DFT results

Task: estimate the RPBE result for Ru_3 on clean NiAl(110) (unreacted with the surface) (remark: the same calculation in r2SCAN+rVV10 missed its lab check; its magnetic state differs between methods).
Answer: energy of the heaped or upright form less the flat-lying form 1.35 eV

Q: What does DFT (PBEsol) give for the m-HfO₂(1̄11)-supported Rh_6 cluster (bare support) (unreacted with the surface) (remark: the same calculation in r2SCAN+rVV10 missed its lab check)?
A: The energy of the heaped or upright form less the flat-lying form is -1.50 eV.

Task: estimate the rev-vdW-DF2 result for Co_3/h-BN monolayer (unreacted with the surface) (remark: the same calculation in r2SCAN+rVV10 missed its lab check).
Answer: energy of the heaped or upright form less the flat-lying form -0.30 eV

Q: What does DFT (PBEsol) give for Ru_4 on clean rutile TiO₂(110) (unreacted with the surface) (remark: the same calculation in r2SCAN+rVV10 missed its lab check; depends on the slab's thickness)?
A: The energy of the heaped or upright form less the flat-lying form is -0.32 eV.

Q: What does DFT (PBEsol) give for graphene-supported Mo_6 cluster (unreacted with the surface) (remark: the same calculation in r2SCAN+rVV10 missed its lab check)?
A: The energy of the heaped or upright form less the flat-lying form is -2.22 eV.

Q: What does r2SCAN+rVV10 give for Pd_6 cluster on the bare WC(0001) surface with W as the outermost layer (unreacted with the surface) (remark: this method missed its lab check; a larger cell may hold a lower, longer shape)?
A: The energy of the heaped or upright form less the flat-lying form is 2.02 eV.

Task: estimate the DFT (PBEsol) result for a 4-atom Ir cluster on bare TaC(100) (unreacted with the surface) (remark: the same calculation in r2SCAN+rVV10 missed its lab check).
Answer: energy of the heaped or upright form less the flat-lying form 0.46 eV

Q: What does RPBE give for a 4-atom Cu cluster on W(110) (unreacted with the surface) (remark: the same calculation in r2SCAN+rVV10 missed its lab check)?
A: The energy of the heaped or upright form less the flat-lying form is 1.04 eV.

Q: What does rev-vdW-DF2 give for an adsorbed Ru4 cluster on the basal plane of monolayer 1T-SnS₂ (unreacted with the surface) (remark: the same calculation in r2SCAN+rVV10 missed its lab check; rests on an intact structure that is metastable against reacting with the surface; the flat form isn't level)?
A: The energy of the heaped or upright form less the flat-lying form is 1.75 eV.

Q: What does DFT (PBEsol) give for 2-atom Pt cluster on the Ru(0001) surface (unreacted with the surface) (remark: the same calculation in r2SCAN+rVV10 missed its lab check)?
A: The energy of the heaped or upright form less the flat-lying form is 2.83 eV.

Task: estimate the r2SCAN+rVV10 result for Rh_6 on clean TiC(100) (unreacted with the surface) (remark: this method missed its lab check; a larger cell may hold a lower, longer shape; the program warned about an electronic state).
Answer: energy of the heaped or upright form less the flat-lying form 0.94 eV

Task: estimate the r2SCAN+rVV10 result for Cu_3 cluster on low-cristobalite SiO₂(101) with 4.9 single silanol groups per square nanometre (unreacted with the surface) (remark: this method missed its lab check; may include a change of the surface itself).
Answer: energy of the heaped or upright form less the flat-lying form 0.19 eV

Task: estimate the DFT (PBEsol) result for 6-atom Ni cluster on the Ti(0001) surface (unreacted with the surface) (remark: the same calculation in r2SCAN+rVV10 missed its lab check; a larger cell may hold a lower, longer shape; the program warned about an electronic state; the slab's magnetism may be an artefact).
Answer: energy of the heaped or upright form less the flat-lying form 1.26 eV

Task: estimate the DFT (PBEsol) result for a 3-atom Cu cluster on a free monolayer of MoS2, with one top S in 16 missing (unreacted with the surface) (remark: the same calculation in r2SCAN+rVV10 missed its lab check).
Answer: energy of the heaped or upright form less the flat-lying form 0.22 eV

Task: estimate the RPBE result for Ir_3 on clean RuAl(110) (unreacted with the surface) (remark: the same calculation in r2SCAN+rVV10 missed its lab check).
Answer: energy of the heaped or upright form less the flat-lying form 1.26 eV

Q: What does r2SCAN+rVV10 give for a 6-atom Ta cluster on bare θ-TaN(0001), ending in Ta (unreacted with the surface) (remark: this method missed its lab check; a larger cell may hold a lower, longer shape; the program warned about an electronic state; the slab's magnetism may be an artefact)?
A: The energy of the heaped or upright form less the flat-lying form is -0.34 eV.

Q: What does HSE06+D3(BJ)//r2SCAN+rVV10 give for a 4-atom Cu cluster on bare hexagonal La2O3(0001) (unreacted with the surface) (remark: the same calculation in r2SCAN+rVV10 missed its lab check)?
A: The energy of the heaped or upright form less the flat-lying form is 0.25 eV.

Task: estimate the r2SCAN+rVV10 result for 3-atom Ru cluster on the Pt(111) surface (unreacted with the surface) (remark: this method missed its lab check; the program warned about an electronic state; the heaped form may be barely stable, or a saddle; its magnetic state differs between methods).
Answer: energy of the heaped or upright form less the flat-lying form 1.87 eV

Task: estimate the r2SCAN+rVV10 result for a cluster of 5 Mo atoms on TiN(111) where the next N layer is replaced in full by NH (unreacted with the surface) (remark: this method missed its lab check; rests on an intact structure that is metastable against reacting with the surface; an idealized termination).
Answer: energy of the heaped or upright form less the flat-lying form -3.57 eV

Q: What does DFT (PBEsol) give for Al_4 on clean β-Mo₂N(001) (unreacted with the surface) (remark: the same calculation in r2SCAN+rVV10 missed its lab check)?
A: The energy of the heaped or upright form less the flat-lying form is 1.37 eV.

Task: estimate the r2SCAN+rVV10 result for a 5-atom Mo cluster on bare Si0.5Ge0.5(100), with buckled dimers (p(2×2)) (unreacted with the surface) (remark: this method missed its lab check; may include a change of the surface itself; an atom lies within the surface; rests on an intact structure that is metastable against reacting with the surface; the flat form isn't level).
Answer: energy of the heaped or upright form less the flat-lying form -1.09 eV

Task: estimate the r2SCAN+rVV10 result for a 4-atom Cu cluster on bare bixbyite In2O3(111) (unreacted with the surface) (remark: this method missed its lab check).
Answer: energy of the heaped or upright form less the flat-lying form -0.22 eV

Task: estimate the RPBE result for 5-atom Co cluster on the Cu(100) surface (unreacted with the surface) (remark: the same calculation in r2SCAN+rVV10 missed its lab check).
Answer: energy of the heaped or upright form less the flat-lying form -0.32 eV

Q: What does HSE06+D3(BJ)//r2SCAN+rVV10 give for platinum cluster (n = 2) on a monolayer WSe₂ support (unreacted with the surface) (remark: the same calculation in r2SCAN+rVV10 missed its lab check; the flat form isn't level)?
A: The energy of the heaped or upright form less the flat-lying form is 0.61 eV.

Task: estimate the DFT (PBEsol) result for a 5-atom Ag nanocluster on the Si(100)-(2×1) surface whose dimer atoms are each terminated by one H (unreacted with the surface) (remark: the same calculation in r2SCAN+rVV10 missed its lab check).
Answer: energy of the heaped or upright form less the flat-lying form 0.49 eV

Task: estimate the RPBE result for 4-atom Cu cluster on the Ir(111) surface (unreacted with the surface) (remark: the same calculation in r2SCAN+rVV10 missed its lab check).
Answer: energy of the heaped or upright form less the flat-lying form 0.54 eV

Q: What does r2SCAN+rVV10 give for Cu_4/β-Si₃N₄(101̄0) with surface NH₂ and NH densities of 4.5 and 4.5 nm⁻², respectively (unreacted with the surface) (remark: this method missed its lab check; may include a change of the surface itself; an atom lies within the surface)?
A: The energy of the heaped or upright form less the flat-lying form is 0.08 eV.

Q: What does HSE06+D3(BJ)//r2SCAN+rVV10 give for iridium cluster (n = 6) on a monolayer MoTe₂ support (unreacted with the surface) (remark: the same calculation in r2SCAN+rVV10 missed its lab check; rests on an intact structure that is metastable against reacting with the surface; the program warned about an electronic state; the flat form isn't level)?
A: The energy of the heaped or upright form less the flat-lying form is -1.00 eV.

Task: estimate the rev-vdW-DF2 result for Rh_5 on clean MgO(100) (unreacted with the surface) (remark: the same calculation in r2SCAN+rVV10 missed its lab check; the flat form isn't level).
Answer: energy of the heaped or upright form less the flat-lying form -1.69 eV

Q: What does rev-vdW-DF2 give for aluminum cluster (n = 6) on a monolayer WS₂ support (unreacted with the surface) (remark: the same calculation in r2SCAN+rVV10 missed its lab check; a larger cell may hold a lower, longer shape)?
A: The energy of the heaped or upright form less the flat-lying form is -0.63 eV.

Q: What does RPBE give for a 6-atom Co cluster on bare ZrN(100) (unreacted with the surface) (remark: the same calculation in r2SCAN+rVV10 missed its lab check; the flat form isn't level)?
A: The energy of the heaped or upright form less the flat-lying form is -0.76 eV.

Task: estimate the r2SCAN+rVV10 result for W_6 cluster on the clean α-Al₂O₃(0001) surface (unreacted with the surface) (remark: this method missed its lab check; the flat form isn't level).
Answer: energy of the heaped or upright form less the flat-lying form -0.27 eV